Calculated properties

crystal, symmetry, experiment, theory, result
Rh4Ti6La, P4/nmm, -, r²SCAN, ρ 7.43 g cm⁻³; atomisation energy per atom 5.54 eV per atom; density of states at the Fermi level 0.726 per eV per atom
AlAsO4, R32, "AlAsO4 (trigonal, P3121): density 3.359 g/cm³", r²SCAN, ρ 2.64 g cm⁻³; E_hull (compound itself excluded from the hull) 103 meV per atom; atomisation energy per atom 5.04 eV per atom
TlRuAc2, P4/mmm, -, r2SCAN+rVV10, ρ 10.72 g cm⁻³; atomisation energy per atom 4.38 eV per atom; density of states at the Fermi level 0.68 per eV per atom
rock salt caesium bromide, -, "CsBr (Pm-3m): cohesive energy 591 kJ/mol (heats of formation); CsBr (cubic, Pm-3m): density 4400 kg/m³ (298 K)", r²SCAN, ρ 3.61 g cm⁻³; E_hull (compound itself excluded from the hull) 6 meV per atom; atomisation energy per atom 3.03 eV per atom
anhydrite (anhydrous calcium sulfate), Cmcm, "density 2.95 g/cm³ (anhydrite, given as specific gravity), cohesive energy 2887.8 kJ/mol (298.15 K, enthalpy of atomisation at 298 K)", r2SCAN+rVV10, ρ 3.02 g cm⁻³; E_hull (compound itself excluded from the hull) -272 meV per atom; atomisation energy per atom 5.23 eV per atom
Be(OH)2, P212121, "density 1.9 g/cm³ (298 K), cohesive energy 517.98 kcal/mol (single crystal, atomization enthalpy at 298.15 K)", r2SCAN+rVV10, ρ 1.97 g cm⁻³; E_hull (compound itself excluded from the hull) -3 meV per atom; atomisation energy per atom 4.70 eV per atom
SiSb, P63/mmc, -, r²SCAN, ρ 4.16 g cm⁻³; atomisation energy per atom 3.49 eV per atom
ThIrSb, F-43m, -, r2SCAN+D4, ρ 11.97 g cm⁻³
BiTh3O5, P4/nmm, -, r2SCAN+rVV10, ρ 10.66 g cm⁻³; E_hull (compound itself excluded from the hull) 56 meV per atom; atomisation energy per atom 7.58 eV per atom; density of states at the Fermi level 0.14 per eV per atom
YLa3, Pm-3m, -, GGA-PBE, ρ 5.84 g cm⁻³; E_hull (compound itself excluded from the hull) 13 meV per atom; atomisation energy per atom 4.21 eV per atom; density of states at the Fermi level 1.49 per eV per atom
RbAlSe2O6, R-3m, -, r²SCAN, ρ 4.00 g cm⁻³; E_hull (compound itself excluded from the hull) 17 meV per atom; atomisation energy per atom 4.33 eV per atom
PbLa3, Pm-3m, -, GGA-PBE, ρ 7.85 g cm⁻³; E_hull (compound itself excluded from the hull) -13 meV per atom; atomisation energy per atom 4.30 eV per atom; density of states at the Fermi level 1.48 per eV per atom
Ru2WZrP2, P21/m, -, r²SCAN, ρ 10.44 g cm⁻³; E_hull (compound itself excluded from the hull) 43 meV per atom; atomisation energy per atom 6.29 eV per atom; density of states at the Fermi level 0.44 per eV per atom
Cs3NbF8, I-42m, -, r²SCAN, ρ 4.61 g cm⁻³; E_hull (compound itself excluded from the hull) 27 meV per atom; atomisation energy per atom 4.56 eV per atom
matlockite-type barium fluoride iodide, P4/nmm, BaIF (P4/nmm): density 5.45 g/cm³ (Eu-doped), rev-vdW-DF2, ρ 5.50 g cm⁻³
thenardite-type cadmium orthosilicate, -, -, r2SCAN+rVV10, ρ 6.08 g cm⁻³; E_hull (compound itself excluded from the hull) -16 meV per atom; atomisation energy per atom 4.81 eV per atom
YI3 (yttrium triiodide), Cmcm, "YI3 (trigonal, R-3): density 4.62 g/cm³", optB86b-vdW, ρ 5.46 g cm⁻³
Hf3CsH4Te2, P4/mmm, -, r2SCAN+rVV10, ρ 9.00 g cm⁻³; atomisation energy per atom 4.11 eV per atom; density of states at the Fermi level 0.37 per eV per atom
Cu5ZrSb, P4/nmm, -, r²SCAN, ρ 8.56 g cm⁻³; E_hull (compound itself excluded from the hull) 67 meV per atom; atomisation energy per atom 4.12 eV per atom; density of states at the Fermi level 0.36 per eV per atom
Ir3Cr, Pm-3m, -, GGA-PBE, ρ 18.74 g cm⁻³; E_hull (compound itself excluded from the hull) -109 meV per atom; atomisation energy per atom 6.76 eV per atom; density of states at the Fermi level 0.76 per eV per atom
Sc8LiK7Cl16F16, C2, -, r²SCAN, ρ 2.38 g cm⁻³; E_hull (compound itself excluded from the hull) 13 meV per atom; atomisation energy per atom 4.74 eV per atom
CuYbC, C2/m, -, r2SCAN+rVV10, ρ 9.33 g cm⁻³; E_hull (compound itself excluded from the hull) 64 meV per atom; atomisation energy per atom 4.92 eV per atom; density of states at the Fermi level 0.54 per eV per atom
Re2V2Al2O15, R-3m, -, r²SCAN, ρ 3.78 g cm⁻³; E_hull (compound itself excluded from the hull) -1 meV per atom; atomisation energy per atom 5.89 eV per atom
LuTaO4 (lutetium orthotantalate), I41/a, LuTaO4 (phase not stated): density 9.75 g/cm³, r²SCAN, ρ 9.74 g cm⁻³; E_hull (compound itself excluded from the hull) 15 meV per atom; atomisation energy per atom 7.41 eV per atom
Au3Pd3Hf2, P-4m2, -, r²SCAN, ρ 15.65 g cm⁻³; E_hull (compound itself excluded from the hull) 18 meV per atom; atomisation energy per atom 5.10 eV per atom; density of states at the Fermi level 0.25 per eV per atom
K2HfCl6 (potassium hexachlorohafnate(IV)), P21/c, -, r2SCAN+rVV10, ρ 3.17 g cm⁻³; E_hull (compound itself excluded from the hull) -103 meV per atom; atomisation energy per atom 4.15 eV per atom
BiAc2I2, R-3m, -, optB86b-vdW, ρ 7.08 g cm⁻³; density of states at the Fermi level 0.37 per eV per atom
Ru3NaKAs3, P4mm, -, GGA-PBEsol, ρ 6.09 g cm⁻³; density of states at the Fermi level 0.41 per eV per atom
NaSbClF5, P1, -, r2SCAN+rVV10, ρ 3.45 g cm⁻³; E_hull (compound itself excluded from the hull) 12 meV per atom; atomisation energy per atom 3.71 eV per atom
Pt2Pd2SeS3, P-4m2, -, r2SCAN+rVV10, ρ 8.42 g cm⁻³; E_hull (compound itself excluded from the hull) 29 meV per atom; atomisation energy per atom 4.58 eV per atom; density of states at the Fermi level 0.06 per eV per atom
WNbSeS3, Pm, -, optB86b-vdW, ρ 6.51 g cm⁻³; E_hull (compound itself excluded from the hull) 18 meV per atom; density of states at the Fermi level 0.42 per eV per atom
GdOF, R-3m, GdOF (phase not stated): density 7.67 g/cm³, r²SCAN, ρ 7.70 g cm⁻³; E_hull (compound itself excluded from the hull) -43 meV per atom; atomisation energy per atom 6.69 eV per atom